{"compound": "F3O3V2", "space_group": "P1", "method": "hybrid DFT (HSE06)", "remark": "doubtful", "calculated largest eigenvalue gap in the neighborhood of the Fermi level [eV]": 3.169}
{"compound": "antimony phosphide", "space_group": "P-1", "system": "atomically thin sheet, 1-layer-thick film", "method": "HSE06+D3(BJ)", "calculated band gap [eV]": 0.00}
{"compound": "Fr4TiSe4", "space_group": "I-42m", "system": "neutral Se vacancy, 36-atom cell, from the pure elements", "method": "PET-MAD-S 1.6+D3(BJ) (machine-learned potential)", "energy of formation [eV]": 4.10}
{"compound": "Sc3Zr", "space_group": "P-6m2", "system": "(11-20) face, film 9.8 angstroms in thickness", "method": "hybrid DFT (HSE06)", "remark": "doubtful: it includes the strain energy of another functional's geometry", "surface energy [J/m²]": 1.36}
{"compound": "AgIrO6PdPt", "space_group": "R3", "method": "DFT (r2SCAN)", "mass per unit volume [g/cm³]": 9.903, "avg. NN distance rNN [Å]": 2.031, "lattice parameter a [Å]": 5.349, "unit-cell parameter c [Å]": 14.16, "average distance between Pt and its 6 nearest neighbours [Å]": 2.096, "average distance between Pd and its 6 nearest neighbours [Å]": 2.094}
{"compound": "Al2CoNi2", "space_group": "I4/mmm", "system": "(001) face, film 7.2 angstroms in thickness", "method": "DFT (LDA)", "remark": "doubtful: it includes the strain energy of another functional's geometry", "surface energy [J/m²]": 2.71}
{"compound": "YHfN2", "space_group": "R-3m", "method": "DFT (PBEsol)", "bulk modulus K [GPa]": 225}
{"compound": "Rb5H3Cl2", "space_group": "C2/m", "system": "(010) surface, 4.3 Å film", "method": "DFT (r2SCAN)", "remark": "doubtful: the cells may differ in a second way, such as a distortion that only some of them made, so their differences needn't come from the stated change", "surface energy [J/m²]": 0.18}
{"compound": "GeP4SiZn2", "space_group": "Pm", "method": "TASK", "electronic density of states near the Fermi level (within about 0.4 eV) [states/eV per atom]": 0.069}
{"compound": "Ta5W4Ru", "system": "(110) film, about 9 Å thick, with Co for the outermost Ru", "method": "DFT (PBEsol)", "work function φ [eV]": 4.78}
{"compound": "Sc3ZrO6", "space_group": "P21/m", "method": "hybrid DFT (HSE06)", "remark": "doubtful: the k-points may have missed a band edge, or a crossing of bands", "electronic density of states near the Fermi level (within about 0.4 eV) [states/eV per atom]": 0.045}
{"compound": "Mn3O6Re", "space_group": "P2_1/c", "system": "(010) face, film 7.8 angstroms in thickness", "method": "r2SCAN+rVV10", "remark": "not the ground state; doubtful", "net magnetization [μB/atom]": 1.27}
{"compound": "RhSi2Y2", "space_group": "C2/m", "system": "(010) face, film 6.3 angstroms in thickness", "method": "DFT (r2SCAN)", "avg. NN distance rNN [Å]": 2.596, "vertical distance between the film's topmost and bottommost nuclei [Å]": 4.226, "minimum atomic pair distance r_min [Å]": 2.293}
{"compound": "AlClS", "space_group": "P3m1", "system": "atomically thin sheet, layer count 2", "method": "SG4", "remark": "doubtful", "E_vac − E_VBM [eV]": 7.65}
{"compound": "VPt3S8", "space_group": "P-3m1", "method": "SOGGA", "electronic density of states near the Fermi level (within about 0.4 eV) [states/eV per atom]": 0.280, "spin polarization near the Fermi level [%]": 61.57, "largest local magnetic moment (spin contribution) [μ_B]": 1.206}
{"compound": "4H-niobium diselenide", "system": "Al_Nb defect (site 3 of 3), sublattice concentration 1/12", "method": "r2SCAN+D3(BJ)", "lattice parameter a [Å]": 3.466, "unit-cell parameter c [Å]": 25.38, "mean distance between the dopant and its 6 nearest neighbours [Å]": 2.619, "per-atom volume change ΔV/V0 [%]": 0.567}
{"compound": "ordered PdIn0.75Al0.25", "space_group": "P4/mmm", "system": "(110) face, film 8.9 angstroms in thickness", "method": "HSE12", "remark": "doubtful: it includes the strain energy of another functional's geometry", "surface energy [J/m²]": 1.02}
{"compound": "CaSb3", "space_group": "C2/m", "system": "O_i^0 defect, 32-atom host supercell", "method": "HISS", "remark": "doubtful: the cells may differ in a second way, such as a distortion that only some of them made, so their differences needn't come from the stated change", "electronic density of states near the Fermi level (within about 0.4 eV) [states/eV per atom]": 0.058}
{"compound": "Sc2SiZn3", "space_group": "Fmmm", "method": "DFT (r2SCAN)", "ΔEf [eV/atom]": -0.52}
{"compound": "half-Heusler CoGeV", "system": "Ge_V^0 defect, relative to the pure elements, supercell of 24 atoms", "method": "DFT (LDA)", "remark": "doubtful: it includes the strain energy of another functional's geometry", "energy of formation [eV]": 1.35}
{"compound": "Hf3Te8V", "space_group": "R-3m", "method": "rev-vdW-DF2", "ΔEf [eV/atom]": -0.64}
{"compound": "CGeHf6Si2Ta2", "space_group": "C2", "method": "MS2", "remark": "doubtful: it includes the strain energy of another functional's geometry", "ΔEf [eV/atom]": -0.46}
{"compound": "SnZr2", "space_group": "P4/nmm", "system": "(100) face, film 6.1 angstroms in thickness", "method": "DFT (PBEsol)", "surface energy [J/m²]": 1.90}
{"compound": "GeO8SiSn2", "space_group": "Imm2", "system": "(010) face, film 9.7 angstroms in thickness", "method": "hybrid DFT (HSE06)", "E_vac − E_VBM [eV]": 8.30}